The initial uptake of bis(cyclopentadienyl)ruthenium after the inhibitor acetic acid (100 Pa; a layer with a one-molecule gap in each cell wherever it stays) on pair of bare Ru(0001) and, as its reference, amorphous SiO2 with 4.1 OH/nm² (partial pressure of the precursor: 10 Pa) was studied in transition-state theory on rev-vdW-DF2//r2SCAN+rVV10 (no better than guessing on published processes) (remark: this method missed its lab check on sticking probabilities; first steps on ideal surfaces, not a film's selectivity; one patch of a glass that a learned potential made; the slab has a lower form; this approach missed its lab check on selectivity; uptake on Ru(0001) is rough), where its log10 of the uptake rate on Ru(0001) over that on SiO2 (150 °C) equals -8.4.